DFT results

Within r²SCAN, a Ga-for-Al substitution adjacent to an interstitial H atom in wurtzite AlN (space group P63mc, No. 186) (charge -1, Cs symmetry, local vibrational mode: the 3rd highest of 3) is found to have a share of the mode's kinetic energy (on the defect's H) of 0.95 and an angle of the motion from the c axis (for the defect's H) of 1 degrees.

Within r²SCAN, a B-for-Ga substitution adjacent to a Li-for-Ga substitution in wurtzite GaN (space group P63mc, No. 186) (charge -2, C1 symmetry, local vibrational mode: the 3rd highest of 8 found about its light atoms, in a phonon gap) (remark: further local modes may be missing) is found to have a share of the mode's kinetic energy (on the defect's B) of 0.26, a share of the mode's kinetic energy (on an N 1.70 Å from the defect's B) of 0.22, a share of the mode's kinetic energy (on an N 1.55 Å from the defect's B) of 0.14, a share of the mode's kinetic energy (on an N 1.72 Å from the defect's B) of 0.13, a share of the mode's kinetic energy (on an N 1.69 Å from the defect's B) of 0.04 and a share of the mode's kinetic energy (on a nearby Li) of 0.03.

Within r²SCAN, In at a substitutional site adjacent to P at a substitutional site in diamond-cubic Ge (at the measured lattice, charge 0, C3v symmetry, local vibrational mode: the 2nd highest of 2) is found to have a share of the mode's kinetic energy (on the defect's P) of 0.80, a share of the mode's kinetic energy (on an In 2.56 Å from the defect's P) of 0.06, a share of the mode's kinetic energy (on a Ge 2.39 Å from the defect's P, the highest in share of 3 such) of 0.03, a share of the mode's kinetic energy (on a Ge 2.39 Å from the defect's P, the 2nd highest in share of 3 such) of 0.03, a share of the mode's kinetic energy (on a Ge 2.39 Å from the defect's P, the 3rd highest in share of 3 such) of 0.03 and an angle of the motion from a ⟨111⟩ direction (for the defect's P) of 0 degrees.

Within r²SCAN, P on In's site next to Se on P's site in zinc-blende InP (space group F-43m) (charge +1, C3v symmetry, local vibrational mode: the 5th highest of 5, in a phonon gap) is found to have a share of the mode's kinetic energy (on the defect's P) of 0.61, a share of the mode's kinetic energy (on a P 2.27 Å from the defect's P, the highest in share of 3 such) of 0.07, a share of the mode's kinetic energy (on a P 2.27 Å from the defect's P, the 2nd highest in share of 3 such) of 0.07, a share of the mode's kinetic energy (on a P 2.27 Å from the defect's P, the 3rd highest in share of 3 such) of 0.06, a share of the mode's kinetic energy (on a nearby Se) of 0.04 and an angle of the motion from a ⟨111⟩ direction (for the defect's P) of 1 degrees.

Within r²SCAN, an interstitial F atom in bixbyite In2O3 (space group Ia-3, No. 206) (charge -1, C3 symmetry, local vibrational mode: the highest of 2, mostly of atoms other than the defect's F, 2-fold degenerate) (remark: may lie within the host's longitudinal optical band) is found to have a share of the mode's kinetic energy (on an O 2.45 Å from the defect's F, the highest in share of 3 such) of 0.18, a share of the mode's kinetic energy (on an O 2.45 Å from the defect's F, the 2nd highest in share of 3 such) of 0.18, a share of the mode's kinetic energy (on an O 2.45 Å from the defect's F, the 3rd highest in share of 3 such) of 0.17, a share of the mode's kinetic energy (on a nearby O, the highest in share of 3 such) of 0.07, a share of the mode's kinetic energy (on a nearby O, the 2nd highest in share of 3 such) of 0.07 and a share of the mode's kinetic energy (on a nearby O, the 3rd highest in share of 3 such) of 0.07.

A N-for-S substitution adjacent to a S-site vacancy in 2H-MoS2 (2H polytype, at the measured lattice, charge -1, C3v symmetry, local vibrational mode: the 2nd highest of 2) was studied in r²SCAN (remark: may lie within the host's longitudinal optical band), where its share of the mode's kinetic energy (on the defect's N) equals 0.41, its share of the mode's kinetic energy (on a Mo 1.94 Å from the defect's N, the highest in share of 3 such) equals 0.08, its share of the mode's kinetic energy (on a Mo 1.94 Å from the defect's N, the 2nd highest in share of 3 such) equals 0.08, its share of the mode's kinetic energy (on a Mo 1.94 Å from the defect's N, the 3rd highest in share of 3 such) equals 0.08 and its angle of the motion from the c axis (for the defect's N) equals 0 degrees.

Within r²SCAN, an O-for-Se substitution adjacent to an interstitial H atom in 2H-WSe2 (2H polytype, at the measured lattice, charge +1, C3v symmetry, local vibrational mode: the 4th highest of 4, 2-fold degenerate) is found to have a share of the mode's kinetic energy (on the defect's O) of 0.83, a share of the mode's kinetic energy (on the defect's H) of 0.11 and a share of the mode's kinetic energy (on a W 2.19 Å from the defect's O) of 0.02.